Simulation summary

α-Al₂O₃(0001) slab with a fluorinated surface holding 15.3 F per nm², reaction Al* + TMEDA(g) → Al(TMEDA)* (TMEDA = tetramethylethylenediamine) at a top Al atom (originally bonded to 3 O and 3 F), 1.37 nm^2 surface supercell / rev-vdW-DF2//r2SCAN+rVV10 (remark: not checked against measurements; a state may be metastable) / reaction energy of the ligand's uptake: -0.45 eV
monoclinic HfO₂, silicon-oxygen pair (Si_Hf–Oᵢ), ground-state configuration in each charge state / r2SCAN (remark: not checked against measurements) / transition level above valence band (+1/0): 0.51 eV / pressure coefficient of the transition level's height above the valence band (+1/0): 41 meV/GPa / pressure coefficient of the transition level's depth below the conduction band (+1/0): -35 meV/GPa
the intermediate in the aqueous cleavage of the Si-H bond of SiH2(GeH3)-H (a cluster model of SiGe) by HF, 3 further explicit waters, etchant at 1 mol/L, associative path; at this point: adduct / B3LYP-D4/C-PCM / Si-H distance (bond to the leaving group): 1.493 Å / Si-F distance (new bond): 1.862 Å / angle between the new bond and the bond to the leaving group: 88 degrees
CdMe2 adsorbed on α-cristobalite SiO2(101) with 4.9 single silanols per nm², coverage 0.61 per nm², intact / ωB97M-V//r2SCAN+rVV10 (remark: the same calculation in r2SCAN+rVV10 missed its lab check) / adsorption energy (negative if bound): -0.57 eV
I + W system (two neutral atoms in free space), lowest-energy state found, zero impact parameter, as a function of c.m. collision energy / scalar-relativistic ωB97M-V (remark: not checked against measurements; lacks spin-orbit coupling, which matters here) / distance of closest approach (at 1 eV): 2.049 Å / distance of closest approach (at 3 eV): 1.966 Å / distance of closest approach (at 10 eV): 1.790 Å / distance of closest approach (at 30 eV): 1.566 Å / distance of closest approach (at 100 eV): 1.275 Å
C_Si defect 5.0 Å beneath the Ni/Si-terminated (010) surface of NiSi, unit cell with b < a < c / RPBE on rescaled rev-vdW-DF2 geometries (remark: the same calculation in rev-vdW-DF2 missed its lab check on pure metals) / substitution energy (C taken from gaseous CH4 minus 2 H2, Si returned to solid Si): 4.52 eV
In₂O₃ in the amorphous phase, In atom (bonded to 5 O; 3.44 Å from the defect) at interstitial H (charge +1; as a hydroxyl; nearest metals In at 2.5 Å, In at 2.6 Å, In at 2.9 Å, In at 3.1 Å and In at 3.3 Å) / LAK on r2SCAN geometries (remark: such values missed their lab check, which had only other elements; a learned potential made the glass; the structure isn't a minimum in HSE06) / quadrupole coupling C_Q of ¹¹⁵In: 160 MHz
SiH3Cl adsorbed on bare Cu(111), coverage 1.14 per nm², intact / rev-vdW-DF2 (remark: the same calculation in r2SCAN+rVV10 missed its lab check; at best metastable, as a reacted form is lower in r2SCAN+rVV10) / adsorption energy (negative if bound): -0.39 eV
clean Mo(110) surface, C atom (in C5H13O2Si; bonded to 2 H and 2 C) of reacted Si(nPr)(OMe)3 (split into C5H13O2Si (on Mo) and CH3O (on Mo)), θ = 0.65 nm⁻² / PBEsol ΔSCF on r2SCAN+rVV10 geometries (remark: its lab check passed, but had no case like this; other products may be lower) / core-level C 1s binding energy (from the Fermi level, calibrated to one measured line): 285.03 eV
aniline adsorbed on bare β-Si3N4(0001), coverage 0.67 per nm², intact / RPBE-D3//r2SCAN+rVV10 (remark: not checked against measurements; the surface is metastable, as it has a lower form) / adsorption energy (negative if bound): -3.33 eV
removal of one neutral fluorine atom from PHF⁺ in vacuum to leave PH⁺ / ωB97M-V//ωB97X-D3(BJ) (remark: not checked against measurements) / dissociation energy at 0 K: 5.50 eV
amorphous oxide of In and Ga in the atomic ratio 1:1, O atom (bonded to 3 In and 1 Ga at 2.05 to 2.23 Å), pristine structure from quench run 1 / HSE06 on r2SCAN geometries (remark: such values missed their lab check; a learned potential made the glass) / quadrupole coupling C_Q of ¹⁷O: 1.60 MHz
N at the [0001] Σ13 (31-40) symmetric tilt grain boundary in hcp Ru, areal solute density 1/0.83 nm⁻² / RPBE (remark: only its sign in r2SCAN was checked against measurements; the host has moments that may be an artifact) / Rice-Wang change in the work of separation per solute atom (negative if embrittling) (solute at its most stable site on either fracture surface): -1.31 eV
CCHCC(C)O adsorbed on Ir(211) / rev-vdW-DF2 / shortest bond from adsorbate C to surface Ir: 1.96 Å / longest C-C bond length within the adsorbate: 1.51 Å / C-H bond length within the adsorbate: 1.10 Å / C-O bond length within the adsorbate: 1.22 Å
gas-phase reaction AlH2 → AlH + H / a collision-limit estimate on ωB97M-V//PBE0-D3(BJ) (remark: not checked against measurements) / log10 of an upper bound on the high-pressure rate constant in s⁻¹ (200 °C): -5.9 / log10 of an upper bound on the high-pressure rate constant in s⁻¹ (300 °C): -2.2 / log10 of an upper bound on the high-pressure rate constant in s⁻¹ (400 °C): 0.4
zinc blende AlN with Ca on 8.33% of the cation sites and Zr on 8.33% of the cation sites, stress-free, one quasi-random Al40Ca4Zr4N48 cell / LDA (remark: not checked against measurements) / lattice constant a: 4.455 Å
Si(001)-(2×1), bare except at the reaction site, reaction BH2* → BH* + H* (decomposition of an adsorbed fragment; the group's H moves to a surface Si atom that is three or more bonds from its site, and its B atom bonds to a surface Si atom that is two bonds from its site) at the two atoms of one dimer (Si-BH2 and Si-H), periodic surface cell, 2.36 nm² / RPBE//r2SCAN+rVV10 (remark: not checked against measurements; a bare dimer is flat rather than buckled in some state; the surface rearranged as it relaxed) / reaction energy: -0.26 eV / reaction energy (to the product, at the best site found): -0.64 eV
gas-phase dissociation ZnMe(O2CH)⁻ → ZnMe + O2CH⁻ / ωB97M-V//ωB97X-D3(BJ) (remark: not checked against measurements) / dissociation energy at 0 K: 1.26 eV
amorphous In-Ga-Zn oxide (In:Ga:Zn = 3:1:2), O atom (bonded to 1 In and 3 Zn; 3.16 Å from the defect) at interstitial H (charge -1; as a hydroxyl; nearest metals Zn at 2.5 Å, Ga at 2.6 Å, Zn at 2.6 Å, Zn at 2.6 Å and In at 2.7 Å) / r2SCAN (remark: not checked against measurements; a learned potential made the glass; it may ionize in a larger cell; metals trap two of the electrons, and in HSE06 such forms are almost never as stable as charge +1; includes a lasting rearrangement of the glass; without the cell's charged background, about 0.2 eV higher per unit of positive charge; with the core hole its sign may differ) / initial-state O 1s binding-energy shift (relative to its element's mean in the defect-free film): -0.12 eV / initial-state O 1s binding-energy shift (relative to the same atom without the defect): -0.38 eV
pristine (111) face of Cu₂O, ordered monolayer of the carboxylic acid C12H22O2 (R-COOH → RCOO* + H*, R = undec-10-enyl, H* on a surface anion), areal density 4.84 nm⁻², 3-molecule supercell / rev-vdW-DF2 (remark: this kind of calculation missed its lab check; such changes were mostly too negative; a non-stoichiometric surface may be more stable; not every molecule is bonded to the surface; protons moved, so the layer isn't quite the equation's product; includes a rearrangement of the surface) / change in work function on coating (the step in the vacuum level, with no band bending): -0.75 eV
(32-52) twin interface in WC with the WC-type structure / RPBE (remark: not checked against measurements) / grain boundary energy: 3.370 J/m²
anatase (TiO₂), bromine-for-oxygen substitution (Br_O) / HSE06 / distance from the Br atom to its nearest neighbour, O (charge +7): 1.71 Å / displacement of the Br atom from the lattice site (charge +7): 2.27 Å / distance from the Br atom to its nearest neighbour, O (charge +5): 1.75 Å / displacement of the Br atom from the lattice site (charge +5): 1.84 Å / distance from the Br atom to its nearest neighbour, O (charge +3): 1.98 Å / displacement of the Br atom from the lattice site (charge +3): 1.60 Å
gas-phase reaction HfCpCl3 + Si(NH2)4 → Hf(NH2)CpCl2 + SiCl(NH2)3, second reactant: a molecular model of an amino group; surface modeled: silicon nitride / ωB97M-V//ωB97X-D3(BJ) (remark: another of the model's groups binds in the highest saddle, which may lie too low) / Eckart tunneling factor at the highest transition state (100 °C): 1 / Eckart tunneling factor at the highest transition state (200 °C): 1 / Eckart tunneling factor at the highest transition state (300 °C): 1 / Eckart tunneling factor at the highest transition state (400 °C): 1
cyclo[CH₂CH₂CH₂CH₂CH₂CH]* → cyclo[CH₂CH₂CH₂CH₂CHCH]* + H* on Rh(111) / rev-vdW-DF2 (remark: not checked against measurements) / reaction energy (each species adsorbed separately): -0.34 eV